First-principles data

## amorphous InGaZnO4, O atom (bonded to 2 In, 1 Ga and 1 Zn; 3.34 Å from the defect) at an O vacancy holding one H (charge +1; as H on metal; the missing O was bonded to 1 In, 1 Ga and 1 Zn; nearest metals Ga at 2.0 Å, In at 2.3 Å, Zn at 2.5 Å, Ga at 2.8 Å and Ga at 3.2 Å)
r²SCAN results
remark: not checked against measurements; a learned potential made the glass; without the cell's charged background, about 0.2 eV higher per unit of positive charge; with the core hole its sign may differ
initial-state O 1s core-level binding energy shift relative to the O average in the defect-free film: 0.07 eV
defect-induced initial-state shift in the O 1s binding energy of the same atom: 0.17 eV